At the one-shot HSE06 on r2SCAN+rVV10 orbitals and geometries level, a free-standing (111) film of 5 cation layers cut from polar orthorhombic (Pca21) Hf0.5Zr0.5O2 (polar axis c, Hf and Zr in alternate planes, with 2 × (OH⁻ added on the positive face and H⁺ added on the negative face) per 45 Å² cell) (remark: not checked against measurements; sensitive to the arrangement of H; the k-mesh can miss a band edge) shows an electron affinity (EA) on the face with positive polarisation charge of 0.93 eV.